Computed values

When Rb<sub>8</sub>WMo<sub>8</sub>Sb<sub>6</sub>TeO<sub>48</sub> [P1] is calculated with HSEsol, the calculated band gap including spin-orbit coupling is 2.45 eV and the crystal density is 4.99 g/cm^3. When La<sub>5</sub>Y<sub>3</sub>O<sub>12</sub> [Pm] is calculated with HSE06, the calculated band gap including spin-orbit coupling is 4.94 eV, the crystal density is 6.11 g/cm^3 and the signed distance to the hull of all other phases (positive above) is 35 meV/atom. When Cu<sub>8</sub>WMo<sub>3</sub>Te<sub>16</sub> [P-4m2] is calculated with HSE06, the calculated band gap including spin-orbit coupling is 0.76 eV. We ran r2SCANh on CuSc31Se32S16 [C2/m] and found that its calculated band gap including spin-orbit coupling is 0.88 eV, its crystal density is 4.03 g/cm^3 and its signed distance to the hull of all other phases (positive above) is 19 meV/atom. We ran HSE06 on Gd<sub>8</sub>Si<sub>4</sub>O<sub>19</sub> [P2<sub>1</sub>] and found that its calculated band gap including spin-orbit coupling is 3.53 eV. When Ga<sub>24</sub>TaB<sub>7</sub>N<sub>32</sub> [P1] is calculated with HSE06, the calculated band gap including spin-orbit coupling is 1.74 eV, the crystal density is 5.86 g/cm^3 and the signed distance to the hull of all other phases (positive above) is 241 meV/atom. We ran HSEsol on Cs20As4PoS15F8 [Cm] and found that its calculated band gap including spin-orbit coupling is 2.11 eV, its crystal density is 3.70 g/cm^3 and its signed distance to the hull of all other phases (positive above) is 61 meV/atom. We ran r2SCANh on Cu<sub>5</sub>InSi<sub>2</sub>Se<sub>8</sub> [P1] and found that its calculated band gap including spin-orbit coupling is 1.02 eV, its crystal density is 5.38 g/cm^3 and its signed distance to the hull of all other phases (positive above) is 18 meV/atom.